Computed values

Ca2Ni2Cu [Immm] was studied in PBEsol, where its bulk modulus equals 72 GPa.
Al<sub>2</sub>La<sub>8</sub>S<sub>3</sub>Sb<sub>2</sub>Se [C2/m] was studied in HSE06, where its volume equals 29.8 Å³/atom.
Within PET-MAD-S 1.6 (machine-learned potential), CuGa2Te4 [P-42m] is found to have a bulk modulus of 37 GPa.
Cr<sub>3</sub>Ge [Fm-3m] (+1% biaxial strain in the (111) plane, other dimensions held) was studied in LDA (remark: doubtful), where its energy relative to the unstrained cell equals 4.253 meV/atom and its mean in-plane stress, positive in tension equals 5.753 GPa.